DFT results

rhombohedral germanium monoselenide, temperature: 600, bands: hse06, carriers: holes, doping: 19; perturbation theory (r2SCAN); ion-clamped dielectric constant passed to AMSET 24.9
Hf₃B₂N₂ (R3̄m), spin-orbit: if heavy; the Boltzmann equation for a metal (r2SCAN, scaled by Ziman's formula, with PBEsol's spin-orbit correction); electrical resistivity due to phonon scattering at 77 K in the Ziman approximation, using r2SCAN with any correction for spin-orbit interaction 1.69 micro-ohm cm
LuNi₂O₄ (Fd3̄m); r2SCAN; density 7.56 g/cc; energy relative to competing phases 160 meV/atom; atomisation energy per atom 5.53 eV atom⁻¹; DOS(E_F) 0.53 per eV per atom
ScZr₃Ru₄ (Im3̄m); phonons alone in PBEsol, at 300 K; electron mean free path at 300 K 35.4 nm